Computed values

We ran PBEsol on the (112̄0) facet of Y₄LaSe₅ (R3̄m) (4.0 Å thick layer) and found that its density of states N(E) averaged over approximately EF ± 0.2 eV is 0.947 states/eV per atom. When the (001) facet of Ir₄BaSi₄ (I4/m) (8.2 Å thick layer) is calculated with PBEsol, the vacuum work function is 4.5 eV. We ran PBEsol+DMFT on the (112̄0) facet of VInCsCl₆ (P312) (13.0 Å thick layer) (remark: not the ground state) and found that its largest long-lived d-shell local moment in the paramagnetic state is 2.966 μ_B and its max. d-shell μ_inst is 3.048 μ_B. When the (110) facet of Y₆AsN₂S₂ (C2/m) (10.6 Å thick layer) is calculated with r2SCAN, the average nearest-neighbour interatomic distance is 2.431 angstrom, the height difference between the highest and lowest nuclei in the film is 9.438 angstrom and the minimum distance between any two atoms is 2.176 angstrom. We ran HSE06 on Na₄C₄P₃N (Fmm2) and found that its average volume per atom is 22 Å³ per atom. We ran LDA on GaAl₂Ir₃Sr₃Ba₃ (Cm) and found that its density of states N(E) averaged over approximately EF ± 0.4 eV is 0.772 states/eV per atom. When the (001) surface of Ag7Al3 (P-1) (14.0 Å film) is calculated with r2SCAN, the density of states N(E) averaged over approximately EF ± 0.2 eV is 0.329 states/eV per atom. We ran HSE06 on Al₃PtCa₂ (R3̄m) and found that its enthalpy of formation is -0.7 eV per atom.